Relaxed structures from a DFT study of the reaction SiH2Cl2* → SiHCl2* + H* on Si-terminated C54-TiSi2(111) precovered with 4.4 CH3CH(CH3)O per nm²

They can include metastable forms and reference structures, such as a clean host or a free molecule. Learned potentials proposed many of the starting structures, and made any amorphous part.

A slab (C18H42O6Si48Ti24), relaxed in rev-vdW-DF2 with the first 30 atoms held:
138
Lattice="11.8869 0 0 -3.2621 11.4608 0 0 0 25" pbc="T T F"
Si 0.07 2.651 6
Si 6.014 2.651 6
Si 2.945 6.471 6
Si 8.889 6.471 6
Si -0.123 10.292 6
Si 5.82 10.292 6
Si 3.042 1.896 6.934
Si 8.986 1.896 6.934
Si -0.026 5.716 6.934
Si 5.917 5.716 6.934
Si 2.849 9.536 6.934
Si 8.792 9.536 6.934
Ti 5.072 0.384 7.256
Ti 11.016 0.384 7.256
Ti 2.004 4.204 7.256
Ti 7.947 4.204 7.256
Ti -1.065 8.024 7.256
Ti 4.879 8.024 7.256
Ti -0.968 3.448 8.19
Ti 4.975 3.448 8.19
Ti 1.907 7.269 8.19
Ti 7.85 7.269 8.19
Ti -1.162 11.089 8.19
Ti 4.782 11.089 8.19
Si 1.062 1.936 8.512
Si 7.005 1.936 8.512
Si 3.937 5.757 8.512
Si 9.88 5.757 8.512
Si 0.868 9.577 8.512
Si 6.812 9.577 8.512
Si 3.981 1.202 9.439
Si 0.943 5.039 9.44
Si 6.881 5.025 9.447
Si 3.799 8.845 9.445
Si 9.926 1.189 9.465
Si -2.117 8.852 9.463
Si 8.869 3.445 9.717
Si 2.926 3.461 9.682
Si -0.143 7.27 9.701
Si 5.781 7.275 9.743
Si 2.723 11.104 9.743
Si 8.687 11.075 9.718
Si -0.077 2.703 10.512
Si 8.76 6.547 10.547
Si 5.897 2.661 10.564
Si 5.674 10.336 10.571
Si 2.875 6.511 10.704
Si -0.212 10.374 10.685
Ti 1.957 1.202 11.043
Ti 1.787 8.808 11.046
Ti 4.906 4.945 11.069
Ti -1.083 5.003 11.079
Ti 7.933 1.183 11.19
Ti 7.733 8.858 11.176
Ti 1.923 4.233 11.847
Ti 10.936 0.41 11.868
Ti 7.831 4.224 11.878
Ti -1.128 8.082 11.881
Ti 4.922 0.367 11.996
Ti 4.718 7.996 11.989
Si 3.936 2.716 12.191
Si 9.817 2.732 12.233
Si 0.844 6.523 12.161
Si 6.781 6.537 12.191
Si 3.762 10.341 12.235
Si -2.179 10.385 12.226
Si 0.285 2.579 12.842
Si 9.133 6.357 12.89
Si 6.198 2.603 13.111
Si 6.05 10.205 13.084
Si 0.177 9.464 13.54
Si 2.796 5.643 13.677
O 3.876 6.977 13.763
O 0.812 11.054 13.786
H 5.465 8.017 14.5
H 4.143 1.432 14.675
H 8.816 2.05 14.729
H 1.795 0.628 14.75
O 6.18 2.635 14.805
O 6.163 10.303 14.77
H 8.205 9.951 14.925
C 3.931 0.413 15.028
H -0.114 4.583 15.031
H 5.66 5.541 15.021
C 4.637 7.443 14.952
H -2.25 8.336 15.024
H 2.097 3.361 15.071
H -0.139 6.92 15.134
O 0.361 8.935 15.112
H 3.439 9.225 15.139
H 11.052 0.964 15.152
H 7.54 4.167 15.181
O 2.434 5.401 15.286
C 2.509 0.361 15.544
H 5.987 0.058 15.587
C 7.213 3.208 15.636
C 7.376 10.327 15.554
C 8.396 2.264 15.722
C 5.234 6.279 15.718
C 1.878 4.162 15.803
C -0.272 7.815 15.769
C 3.767 8.377 15.756
H -1.008 10.832 15.943
C 4.987 0.019 16.041
C 10.963 0.279 16.009
C 0.368 4.264 15.967
C -1.754 8.085 15.971
H 2.886 7.845 16.126
H 8.085 1.309 16.172
H -0.037 3.274 16.233
H 9.191 2.709 16.342
H 4.483 5.792 16.348
H 2.408 1.096 16.357
H 6.048 6.642 16.361
H 9.638 7.193 16.387
H 7.081 8.363 16.447
H 1.54 10.476 16.442
H 0.03 0.282 16.557
H 4.332 8.776 16.61
H 10.179 0.651 16.681
H -1.889 8.915 16.681
H 0.105 4.969 16.768
C 7.173 9.413 16.754
H 4.967 0.75 16.864
C 6.636 3.469 17.019
H 3.639 3.626 16.962
H 5.737 4.091 16.971
H 1.407 7.189 17.031
C 2.576 3.854 17.119
C 0.403 7.617 17.123
H 6.259 9.71 17.291
H 6.379 2.516 17.508
H 8.018 9.493 17.452
H 2.105 2.986 17.605
H 7.381 3.985 17.646
H 0.469 8.583 17.647
H -0.2 6.939 17.744
H 2.493 4.712 17.805
